Simulation summary

crystal, space group, system, theory, remark, a_iso(⁹¹Zr) [MHz]
monoclinic ZrO₂, -, "iridium incorporated on the zirconium sublattice, charge +3, spin 2, about C1 symmetry, nucleus: Zr with 7 O at 2.04 to 2.26 Å, 3.23 Å from the atom with the most spin", HSE06, hardly checked against measurements for such a metal; the isotropic part is numerically unsure by about 3 MHz; the isotropic part lacks core polarization, -4.64
HfZrO₄, "Pc, No. 7", "silicon incorporated on the hafnium sublattice next to aluminum incorporated on the hafnium sublattice, polar orthorhombic phase, Hf and Zr in alternate (001) planes, charge 0, spin 1/2, about C1 symmetry, nucleus: Zr with 7 O at 2.05 to 2.32 Å, 3.44 Å from the atom with the most spin", DD-PBE0 on HSE06 geometries, "a lower, rearranged state exists; the isotropic part is numerically unsure by about 3 MHz; the isotropic part lacks core polarization", 3.57
zircon (ZrSiO₄), -, "nitrogen incorporated on the oxygen sublattice next to aluminum incorporated on the silicon sublattice, charge +3, spin 1/2, about C1 symmetry, nucleus: Zr with 8 O at 2.02 to 2.44 Å, 3.31 Å from the atom with the most spin", r2SCAN on HSE06 geometries, the isotropic part is numerically unsure by about 3 MHz; the isotropic part lacks core polarization; in a test radical the isotropic part was over 25% off the all-electron value, -13.0